First-principles data

| formula | space group | measured | method | ΔE<sub>f</sub> [eV atom⁻¹] |
|---|---|---|---|---|
| Ge1 O2 | C2/c, monoclinic | Ge1 O2 (phase not stated): formation enthalpy -580 kJ/mol (298 K) | r2SCAN | -1.7 |
| Al2 Bi2 Na1 Rb1 Sb6 | Pmn2<sub>1</sub>, orthorhombic | - | r2SCAN+rVV10 | -0.3 |
| Ba1 Cu1 | P6<sub>3</sub>/mmc, hexagonal | - | r2SCAN+rVV10 | 0.0 |
| B1 Cu1 O2 | I-4m2, tetragonal | - | r2SCAN+U | -1.7 |
| BaGeO3 | P63cm | - | r2SCAN | -2.4 |
| Ge4 O3 Se5 | P2, monoclinic | - | r2SCAN | -0.8 |
| Cu2 Y1 Zn1 | P6<sub>3</sub>/mmc, hexagonal | - | r2SCAN | -0.3 |
| Ag1 Bi1 Na2 | Cmcm, orthorhombic | - | r2SCAN+rVV10 | -0.3 |
| Ir1 Li1 Sn4 | I4/mcm, tetragonal | - | r2SCAN+rVV10 | -0.3 |
| K1 S1 Sb1 Se1 | Cc, monoclinic | - | r2SCAN+rVV10 | -0.8 |
| Au2 In3 K1 | P6/mmm, hexagonal | - | PBEsol | -0.2 |
| Li2Ca8O9 | R-3m | - | r2SCAN | -3.0 |
| wurtsalt ZnZrN<sub>2</sub> | - | - | r2SCANh | -1.1 |
| B4 Tm1 W1 | Pbam, orthorhombic | - | HSE06 | -0.7 |
| Sb6 Sn5 | R-3m, rhombohedral | - | r2SCAN | 0.0 |
| Cr2 O10 Ti1 V2 | P-1, triclinic | - | r2SCAN+U | -2.5 |